formula & space group & case & theory & surface formation energy [J m⁻²] \\
\hline
Ni3In6Te(101) & #42 & nonmagnetic calculation & DFT (r2SCAN) & 0.56 \\